Computed values

Within PBEsol, BaSrP4O12 (P2/m) (+0.75% shear strain between [100] and [010]) is found to have an energy relative to the unstrained cell of 0.142 meV/atom and a shear stress of 0.915 GPa.

Within MACE-MPA-0+D3(BJ) (machine-learned potential), cubic CsO₄Cl (F-43m) (+0.5% uniaxial strain along [110]) is found to have an energy relative to the unstrained cell of 0.018 meV/atom and a uniaxial stress, positive in tension of 0.060 GPa.

MoTiS₄ (P-6m2) (+1.5% uniaxial strain along [1-100]) was studied in GFN1-xTB (tight binding) (remark: doubtful: it relaxed to a cell whose proportions differ from the given one's by over 8%), where its energy relative to the unstrained cell equals 1.515 meV/atom and its uniaxial stress, positive in tension equals 1.735 GPa.

Within Stillinger-Weber (force field), Zn₃HgCdTe₅ (Cm) (+2% uniaxial strain along [001]) is found to have an energy relative to the unstrained cell of 1.563 meV/atom and a uniaxial stress, positive in tension of 0.834 GPa.

Within MACE-MPA-0 (machine-learned potential), B₂NP (Cm) (+0.75% biaxial strain in the (001) plane) is found to have an energy relative to the unstrained cell of 0.968 meV/atom and a mean in-plane stress, positive in tension of 2.301 GPa.

ordered W₀.₇₅Mo₀.₂₅Se₂ (Pmm2) (+2% biaxial strain in the (010) plane, other dimensions held) was studied in CHGNet 0.3.0+D3(BJ) (machine-learned potential), where its energy relative to the unstrained cell equals 9.919 meV/atom and its mean in-plane stress, positive in tension equals 3.868 GPa.

Within PBE, ordered Sn₀.₁₂₅Si₀.₃₇₅Ge₀.₅ (I-42m) (+2.4% shear strain between [001] and [110]) is found to have an energy relative to the unstrained cell of 2.465 meV/atom and a shear stress of 1.379 GPa.

Within PBE+D3(BJ), Bi₃TeSe₂ (P-3m1) (+1.5% biaxial strain in the (0001) plane) is found to have an energy relative to the unstrained cell of 2.827 meV/atom and a mean in-plane stress, positive in tension of 1.040 GPa.

Within PET-OMat-S+D3(BJ) (machine-learned potential), Al₃Ga₃P₅As (P3m1) (+0.5% biaxial strain in the (0001) plane) is found to have an energy relative to the unstrained cell of 0.645 meV/atom and a mean in-plane stress, positive in tension of 0.963 GPa.

Within CHGNet 0.3.0 (machine-learned potential), Ni₂Fe₃ (C2/m) (+2.4% biaxial strain in the (100) plane) (remark: doubtful: this method may have relaxed the cell to another structure than the given one) is found to have an energy relative to the unstrained cell of 7.200 meV/atom and a mean in-plane stress, positive in tension of 4.351 GPa.

3R-MoS2 (R3m) (+2.4% uniaxial strain along [11-20]) was studied in PET-OMAD-S+D3(BJ) (machine-learned potential), where its energy relative to the unstrained cell equals 6.147 meV/atom and its uniaxial stress, positive in tension equals 5.106 GPa.

Within AM05, LuYO₃ (P3m1) (+1.6% uniaxial strain along [0001]) is found to have an energy relative to the unstrained cell of 1.321 meV/atom and a uniaxial stress, positive in tension of 2.183 GPa.

Within SevenNet-0 (machine-learned potential), FeI₃O₉ (P6₃) (+0.8% uniaxial strain along [0001]) (remark: not the ground state) is found to have an energy relative to the unstrained cell of 0.078 meV/atom and a uniaxial stress, positive in tension of 0.185 GPa.

Within r²SCAN, ordered Hf₀.₅Zr₀.₅O₂ (Pmmn) (+1.5% biaxial strain in the (001) plane, other dimensions held) is found to have an energy relative to the unstrained cell of 9.041 meV/atom and a mean in-plane stress, positive in tension of 8.905 GPa.

ordered ZnS₀.₅Se₀.₅ (P6₃mc) (+2% biaxial strain in the (0001) plane) was studied in Stillinger-Weber (force field), where its energy relative to the unstrained cell equals 6.892 meV/atom and its mean in-plane stress, positive in tension equals 2.565 GPa.

ordered W₀.₈₇₅Mo₀.₁₂₅ (C2/m) (+0.8% uniaxial strain along [010]) was studied in GFN1-xTB (tight binding), where its energy relative to the unstrained cell equals 1.128 meV/atom and its uniaxial stress, positive in tension equals 2.740 GPa.

TiCrLiO₄ (Imma) (+2.4% biaxial strain in the (010) plane) was studied in rigid-ion Morse (force field), where its energy relative to the unstrained cell equals 10.37 meV/atom and its mean in-plane stress, positive in tension equals 6.297 GPa.

InAgCl₄ (C2/m) (-0.75% biaxial strain in the (100) plane) was studied in PBE+D3(BJ), where its energy relative to the unstrained cell equals 0.643 meV/atom and its mean in-plane stress, positive in tension equals -0.453 GPa.

Within PBE, ordered Hf₀.₇₅Zr₀.₂₅O₂ (Amm2) (-0.75% biaxial strain in the (001) plane) is found to have an energy relative to the unstrained cell of 2.448 meV/atom and a mean in-plane stress, positive in tension of -4.297 GPa.

Within MACE-MPA-0 (machine-learned potential), VTa₃Se₁₀ (Cm) (-1% biaxial strain in the (001) plane) (remark: doubtful: it relaxed to a cell whose proportions differ from the given one's by over 8%) is found to have an energy relative to the unstrained cell of 0.799 meV/atom and a mean in-plane stress, positive in tension of -0.419 GPa.

NbTa₇C₂N₂ (Pm) (-2.4% biaxial strain in the (010) plane) was studied in MACE-MPA-0 (machine-learned potential), where its energy relative to the unstrained cell equals 26.07 meV/atom and its mean in-plane stress, positive in tension equals -13.41 GPa.

Mo₃WS₄Se₄ (P3m1) (-1.2% biaxial strain in the (0001) plane) was studied in PET-OMat-S+D3(BJ) (machine-learned potential), where its energy relative to the unstrained cell equals 4.116 meV/atom and its mean in-plane stress, positive in tension equals -3.001 GPa.

Within PET-MAD-S 1.6 (machine-learned potential), ordered In₂S₁.₅Se₁.₅ (R32) (-2.4% biaxial strain in the (10-10) plane) is found to have an energy relative to the unstrained cell of 8.184 meV/atom and a mean in-plane stress, positive in tension of -2.295 GPa.

Within CHGNet 0.3.0 (machine-learned potential), Mo₂ScCsO₈ (P-3m1) (+1% uniaxial strain along [1-100], other dimensions held) is found to have an energy relative to the unstrained cell of 0.369 meV/atom and a uniaxial stress, positive in tension of 0.534 GPa.